Calculated properties

transition-state theory on ωB97M-V//r2SCAN+rVV10 gives tetraisopropoxohafnium adsorbed on a full inhibitor layer of acetic acid (bound by AcOH + OH* → C2H3O2* + H2O; 3.4 per nm²), less one molecule per cell, on amorphous SiO2 with 4.1 OH/nm² (10 Pa gas pressure, 1.45 nm² cell) (remark: not checked against measurements; one patch of a glass that a learned potential made; the slab has a lower form; with estimated vibrations) a log10 of the equilibrium fractional coverage by the intact molecule, ignoring reactions (250 °C) of -0.1.
transition-state theory on r2SCAN+rVV10 gives tricarbonyl(2,3-dimethylbutadiene)ruthenium adsorbed on a full inhibitor layer of butanal (bound by butanal → C4H7O* + ½ H2; 5.6 per nm²) on bare TiN(100) slab (10 Pa gas pressure, 1.78 nm² cell) (remark: not checked against measurements; with estimated vibrations) a log10 of the equilibrium fractional coverage by the intact molecule, ignoring reactions (250 °C) of -9.5.
transition-state theory on r2SCAN+rVV10 gives MoO2Cl2 adsorbed on a full inhibitor layer of acetylacetone (enol) (bound by Hacac → C5H7O2* + ½ H2; 2.7 per nm²), less one molecule per cell, on bare W(110) (1.48 nm² cell, gas at 10 Pa) (remark: not checked against measurements; with estimated vibrations) a log10 of the equilibrium fractional coverage by the intact molecule, ignoring reactions (400 °C) of 0.0.
transition-state theory on ωB97M-V//r2SCAN+rVV10 predicts that tetrakis(dimethylamido)hafnium adsorbed on a full inhibitor layer of (dimethylamino)trimethylsilane (bound by SiMe3(NMe2) → SiC4H12N* + CH3*; 0.9 per nm²) on bare a-Al2O3 (10 Pa gas pressure, 1.11 nm² cell) (remark: not checked against measurements; one patch of a glass that a learned potential made; with estimated vibrations) has a log10 of the equilibrium fractional coverage by the intact molecule, ignoring reactions (250 °C) of -4.1.
transition-state theory on optB88-vdW//r2SCAN+rVV10 gives HfCl4 adsorbed on a full inhibitor layer of acetic acid (bound by AcOH + NH2* → C2H3O2* + NH3; 4.3 per nm²) on amorphous Si3N4 with 4.3×10¹⁴ cm⁻² NH2 and 4.3×10¹⁴ cm⁻² NH (10 Pa gas pressure, 1.16 nm² cell) (remark: not checked against measurements; one patch of a glass that a learned potential made; the slab has a lower form; with estimated vibrations) a log10 of the equilibrium fractional coverage by the intact molecule, ignoring reactions (250 °C) of 0.0.
transition-state theory on optB88-vdW//r2SCAN+rVV10 gives bis(diethylamino)silane adsorbed on bare Cu(111) slab (10 Pa gas pressure, 1.48 nm² cell) (remark: not checked against measurements) a log10 of the equilibrium fractional coverage by the intact molecule, ignoring reactions (250 °C) of -4.5.
transition-state theory on optB88-vdW//r2SCAN+rVV10 predicts that H2O adsorbed on a full inhibitor layer of aniline (bound by aniline + OH* → C6H6N* + H2O; 2.3 per nm²) on hydroxylated monoclinic ZrO2(-111), with 4.5 bridging OH per nm² (1.33 nm² cell, gas at 10 Pa) (remark: r2SCAN+rVV10 missed its lab check on layers' densities and losses) has a log10 of the equilibrium fractional coverage by the intact molecule, ignoring reactions (250 °C) of -4.2.
transition-state theory on ωB97M-V//r2SCAN+rVV10 gives (cyclopentadienyl)tris(dimethylamido)hafnium adsorbed on a full inhibitor layer of pyrrole (bound by pyrrole + OH* → C4H4N* + H2O; 3.3 per nm²), less one molecule per cell, on amorphous HfO2 with 6.7 OH per nm² (1.19 nm² cell, gas at 10 Pa) (remark: not checked against measurements; one patch of a glass that a learned potential made; with estimated vibrations) a log10 of the equilibrium fractional coverage by the intact molecule, ignoring reactions (250 °C) of -1.7.
transition-state theory on r2SCAN+rVV10 predicts that acetone adsorbed on bare Mo(110) slab (10 Pa gas pressure, 1.12 nm² cell) (remark: the adsorbed molecule has a nearly broken bond) has a log10 of the equilibrium fractional coverage by the intact molecule, ignoring reactions (250 °C) of 0.0.
transition-state theory on rev-vdW-DF2//r2SCAN+rVV10 predicts that tetrakis(dimethylamido)hafnium adsorbed on a full inhibitor layer of trimethoxy(propyl)silane (bound by Si(nPr)(OMe)3 + H* → SiC5H13O2* + CH4O; 1.6 per nm²) on amorphous Ta2O5 with 4.7 OH per nm² (1.27 nm² cell, gas at 10 Pa) (remark: not checked against measurements; one patch of a glass that a learned potential made; the slab has a lower form; with estimated vibrations) has a log10 of the equilibrium fractional coverage by the intact molecule, ignoring reactions (250 °C) of -8.5.
transition-state theory on rev-vdW-DF2//r2SCAN+rVV10 predicts that tricarbonyl(trimethylenemethane)ruthenium adsorbed on a full inhibitor layer of methanesulfonic acid (bound by MeSO3H → CH3SO3* + ½ H2; 5.7 per nm²) on bare Ru(0001) slab (10 Pa gas pressure, 1.57 nm² cell) (remark: not checked against measurements; with estimated vibrations) has a log10 of the equilibrium fractional coverage by the intact molecule, ignoring reactions (250 °C) of -11.3.
transition-state theory on r2SCAN+rVV10 gives HfCl4 adsorbed on a full inhibitor layer of (dimethylamino)trimethylsilane (bound by SiMe3(NMe2) → SiC5H14N* + ½ H2; 2.0 per nm²) on bare Co(0001) (1.47 nm² cell, gas at 10 Pa) (remark: not checked against measurements; it binds more strongly between the inhibitors; with estimated vibrations) a log10 of the equilibrium fractional coverage by the intact molecule, ignoring reactions (250 °C) of -7.4.